r²SCAN predicts that W2MoCr in P4/mmm has a W atomic magnetic moment μ(W) of -0.05 μ_B, a Mo atomic magnetic moment μ(Mo) of 0.05 μ_B and a Cr atomic magnetic moment μ(Cr) of 0.16 μ_B.
r2SCAN+U predicts that NaGaUCl₆ in #163 has a U atomic magnetic moment μ(U) of 1.89 μ_B.
r²SCAN gives Mn₄GaSe₈ in #216 a Mn atomic magnetic moment μ(Mn) of 3.78 μ_B and a Ga atomic magnetic moment μ(Ga) of 0.05 μ_B.
r²SCAN gives Ni₂Pd₄Pt₃ in #12 a Ni atomic magnetic moment μ(Ni) of 1.18 μ_B.
r2SCAN+U gives Ba3ZnFe2O9 in P-3m1 a Zn atomic magnetic moment μ(Zn) of -0.06 μ_B and a Fe atomic magnetic moment μ(Fe) of 3.15 μ_B.
r2SCAN+U gives KCr₂HfO₈ in #12 a Cr atomic magnetic moment μ(Cr) of 0.44 μ_B.
r²SCAN predicts that Cu₄MnS₄ in #121 has a Mn atomic magnetic moment μ(Mn) of 3.44 μ_B and a S atomic magnetic moment μ(S) of -0.06 μ_B.
r²SCAN predicts that Cr3Fe in Pm-3n has a Fe atomic magnetic moment μ(Fe) of 2.34 μ_B.
r²SCAN predicts that RaPu(PO₄)₂ in #15 has a Pu atomic magnetic moment μ(Pu) of 3.65 μ_B.
r2SCAN+rVV10 predicts that TiV2Te6 in P-1 has a Ti atomic magnetic moment μ(Ti) of 0.05 μ_B.
r²SCAN gives Y₁₆Mg₃Rh₄Al in #160 a Mg atomic magnetic moment μ(Mg) of 0.04 μ_B.
r²SCAN predicts that ZnRhF₆ in #148 has a Rh atomic magnetic moment μ(Rh) of 0.58 μ_B and a F atomic magnetic moment μ(F) of 0.04 μ_B.